Calculated properties

formula, symmetry, case, method, result
MnRh₃Ti₄, P4/mmm, -, r2SCAN+rVV10, mean atomic volume 14.1 Å3/atom
ordered Pd₅Se₀.₅S₀.₅, P1̄, -, r²SCAN, mean density of states in a window of roughly ±0.4 eV centred on EF 0.762 states/eV per atom; G_Hill 35.27 GPa; Young's modulus E in the Hill approximation 98.36 GPa; νH 0.395; aggregate compressional wave velocity VP 4.340 km/s; transverse elastic wave velocity in the polycrystal 1.812 km/s
At₂Pb, P6₃mc, "sheet, 2 layers", r2SCAN+rVV10, ionisation energy 5.99 eV
InGa5P6, P-4m2, "neutral In-on-Ga antisite (site 3 of 3), 24-atom cell", GGA-PBEsol, calculated largest gap near EF 1.292 eV; calculated energy gap between occupied and unoccupied states 1.292 eV